At the r²SCAN+rVV10 level, MnU2N2 in I4/mmm shows a total magnetic moment per atom of 0.1 μB/atom. According to r2SCAN meta-GGA, Mo2NF5 in P4/mmm has a total magnetic moment per atom of 0.0 μB/atom. According to r2SCAN meta-GGA, CsAu3O2 in P-3m1 has a total magnetic moment per atom of 0.0 μB/atom. At the r²SCAN+rVV10 level, RaPtI6 in C2/c shows a total magnetic moment per atom of 0.0 μB/atom.